Computed values

| Formula | Space group | Case | Functional | Result |
|---|---|---|---|---|
| Pd4Cu3Sn2 | C2/m | ε_biax = -2% in the (100) plane | SevenNet-l3i5 (machine-learned potential) | energy relative to the unstrained cell 6.372 meV/atom; mean in-plane stress, positive in tension -3.308 GPa |
| AgC2N3 | Pnma | ε_biax = -3% in the (001) plane | PBEsol | energy relative to the unstrained cell 2.097 meV/atom; mean in-plane stress, positive in tension -0.703 GPa |
| YPd5Se | P4/mmm | +3% axial strain in the [001] direction | PET-OMAD-S (machine-learned potential) | energy relative to the unstrained cell 6.090 meV/atom; uniaxial stress, positive in tension 3.984 GPa |
| LuZnPO | R-3m | -1.2% uniaxial strain along [0001] | r2SCAN | energy relative to the unstrained cell 1.391 meV/atom; uniaxial stress, positive in tension -2.176 GPa |